| formula | space group | case | theory | remark | result |
|---|---|---|---|---|---|
| low-density a-InGaZnO4 (ρ = 5.24 g/cm³) | - | O atom (bonded to 2 In and 2 Zn; 3.92 Å from the defect) at interstitial H (charge +1; as a hydroxyl; nearest metals In at 2.4 Å, In at 2.6 Å, Ga at 2.9 Å, Ga at 3.0 Å and Zn at 3.2 Å) | r²SCAN | not checked against measurements; a learned potential made the glass; without the cell's charged background, about 0.2 eV higher per unit of positive charge; with the core hole its sign may differ | initial-state O 1s core-level shift (CLS) from the mean O binding energy in the defect-free film -0.02 eV; O 1s binding energy shift in the initial-state approximation, relative to the same atom without the defect 0.22 eV |
| reaction Ru(PF3)4* → Ru(PF3)3* + PF3* on Ru/Si-terminated CsCl-type RuSi(110) | - | - | rev-vdW-DF2 | the saddle has no imaginary mode on a rigid slab | dTS(Ru-P), breaking bond 2.57 angstrom; Q_ads^TS (Bader, net) -0.54 e; zero-point vibrational energy correction to the forward reaction barrier 0.00 eV |
| BPSG with an atomic ratio B:P:Si = 3:2:14 (modeled as Si28B6P4O75) | - | reaction Si-O + H2 → Si-H + H-O of one molecule with one Si-O bond, lowest found in a search over such bonds | r2SCAN on r2SCAN+rVV10 geometries | barely checked against measurements; the glass is a bond-switching model; probably about 0.2 eV too low, to judge by coupled cluster on molecules; a higher saddle may lie on the way | energy of the activated complex relative to the free gas and the bare glass 1.76 eV |
| Ru | P6_3/mmc, no. 194 | free-standing (0001) nanofilm (thickness 1.71 nm), 8 atomic layers, 300 K, current along [1-100] | r²SCAN | not checked against measurements | Sharvin conductance per unit width with EF shifted by -0.2 eV 34.1 G₀/nm; Sharvin conductance per unit width with EF shifted by -0.1 eV 33.4 G₀/nm; Sharvin conductance per unit width with EF shifted by +0.1 eV 33.1 G₀/nm; Sharvin conductance per unit width with EF shifted by +0.2 eV 34.2 G₀/nm |